Simulation summary

cubic ordered ScTe0.75Se0.25 (Pm-3m, cubic) / PET-OMat-S (machine-learned potential) (remark: doubtful: the cell and its end members may not have kept one structure) / ScSe–ScTe mixing energy (Fm-3m endmembers as reference): 38.91 meV/atom
tetragonal ordered ScTe0.5Se0.5 (P4/mmm, tetragonal) / HSE06 (remark: doubtful: it includes the strain energy of another functional's geometry) / ScSe–ScTe mixing energy (Fm-3m endmembers as reference): 68.06 meV/atom